Within PBEsol, hexagonal In₃Ni₂Zr (P6/mmm) is found to have a volume per atom of 18 A^3/atom. Within MS0, Ba2Te2SeS (P1) (-2.4% biaxial strain in the (001) plane) is found to have a volume per atom of 36 A^3/atom. Within r2SCAN, monoclinic SnLa₂Ge (Pm) is found to have a volume per atom of 30 A^3/atom. monoclinic GaCd₂NaSe₃S (Cm) was studied in r²SCAN+rVV10, where its volume per atom equals 26 A^3/atom.